compound; symmetry; system; functional; remark; result
tetragonal Cs1 Mg2 Na1 Sb2; P4mm; -; HSE06; -; "calculated max. energy gap near EF 1.412 eV; calculated gap between the highest occupied and lowest unoccupied levels 1.412 eV"
monoclinic Al1 Ga2 Li3 O6; C2/m; Al_Ga[0], 36-site supercell, all Δμ = 0 relative to the elemental phases; PET-OMat-S+D3(BJ) (machine-learned potential); -; energy of formation -3.03 eV
orthorhombic Cd1 Hg1 S3 Zn1; Pmm2; Ga_Zn (site 2 of 2), 1/4 substitution; AM05; doubtful: it includes the strain energy of another functional's geometry; substitution energy 0.80 eV
Nb2VWC3; R3m; -; HSE06; -; calculated energy band gap 0.00 eV
hexagonal Ge1 Ir1 Ti1; P-62c; Sb_Ge, 1/12 substitution; r²SCAN; -; substitution energy 0.61 eV
tetragonal Ba1 Cu1 Ge3(100) slab; I4mm; 6.8 Å thick layer; HSE12s+SOC; -; work function φ 3.73 eV
monoclinic C4 Ca1 Cd1 N4 S4; C2; -; r²SCAN; -; "Hill-averaged shear modulus GH 6.54 GPa; Hill-averaged Young's modulus 17.07 GPa; Poisson's ratio (Voigt–Reuss–Hill average) 0.305; polycrystalline longitudinal sound velocity 3.158 km/s; transverse elastic wave velocity in the polycrystal 1.672 km/s; elastic Debye temperature θD 206.7 K"
rhombohedral O8 Sr3 Ta2; R-3m; -; evGW0@r2SCAN; -; "onset of the high-absorption region (α ≥ 10/μm) 7.264 eV; reflectivity R(λ = 589 nm) 8.885 %; refractive index at 589 nm 1.849; Im(ñ) at 589 nm 0.000; refractive index at 193 nm 2.277; Im(ñ) at 193 nm 0.017"